Computed values

## TaV3C2As2 (P3m1)
r²SCAN results
mean Bader charge (Ta): 1.60 e
mean Bader charge (V): 1.35 e
mean Bader charge (C): -1.83 e
mean Bader charge (As): -1.00 e

## Zr3Se4 (Cmmm)
r²SCAN results
mean Bader charge (Zr): 1.73 e
mean Bader charge (Se): -1.30 e

## Ce2Te7O17Br2 (No. 13)
r²SCAN results
mean Bader charge (Ce): 2.51 e
mean Bader charge (Te): 2.41 e
mean Bader charge (Br): -0.67 e
mean Bader charge (O): -1.21 e

## HfCuZn2 (Cmcm)
r²SCAN results
mean Bader charge (Hf): 1.43 e
mean Bader charge (Cu): -0.74 e
mean Bader charge (Zn): -0.34 e

## Li4Sn3S8 (No. 166)
r²SCAN results
mean Bader charge (Li): 0.89 e
mean Bader charge (Sn): 1.73 e
mean Bader charge (S): -1.10 e

## CuSbOSe (Pmc21)
r²SCAN results
mean Bader charge (Cu): 0.33 e
mean Bader charge (Sb): 1.70 e
mean Bader charge (O): -1.29 e
mean Bader charge (Se): -0.75 e

## LiSrYSe3 (No. 12)
r²SCAN+rVV10 results
mean Bader charge (Li): 0.89 e
mean Bader charge (Sr): 1.52 e
mean Bader charge (Y): 1.96 e
mean Bader charge (Se): -1.46 e

## K3SnCl6 (R-3)
r²SCAN+rVV10 results
mean Bader charge (K): 0.86 e
mean Bader charge (Sn): 1.72 e
mean Bader charge (Cl): -0.72 e

## KAg2NpBr8 (No. 2)
r²SCAN+U results
mean Bader charge (K): 0.89 e
mean Bader charge (Ag): 0.58 e
mean Bader charge (Np): 2.17 e
mean Bader charge (Br): -0.53 e

## La7Ga3N2 (No. 65)
r²SCAN results
mean Bader charge (La): 1.22 e
mean Bader charge (Ga): -1.63 e
mean Bader charge (N): -1.84 e

## Zr2NiAl2 (No. 15)
r²SCAN results
mean Bader charge (Zr): 1.21 e
mean Bader charge (Ni): -2.41 e
mean Bader charge (Al): 0.00 e

## C11H11Br2N2Sb (No. 11)
r²SCAN+rVV10 results
mean Bader charge (N): -1.36 e
mean Bader charge (H): 0.09 e
mean Bader charge (C): 0.14 e
mean Bader charge (Sb): 1.45 e
mean Bader charge (Br): -0.65 e

## ZrPt2Cu2 (C2/m)
r²SCAN results
mean Bader charge (Zr): 1.82 e
mean Bader charge (Pt): -0.92 e
mean Bader charge (Cu): 0.02 e

## SrPdSnGe2 (No. 107)
r²SCAN results
mean Bader charge (Sr): 1.42 e
mean Bader charge (Pd): -0.77 e
mean Bader charge (Sn): -0.15 e
mean Bader charge (Ge): -0.25 e

## Ta4IrC2 (No. 63)
r²SCAN results
mean Bader charge (Ta): 1.52 e
mean Bader charge (Ir): -1.99 e
mean Bader charge (C): -2.05 e

## Zr2Be2Zn (Cmmm)
r²SCAN results
mean Bader charge (Zr): 1.18 e
mean Bader charge (Zn): -1.15 e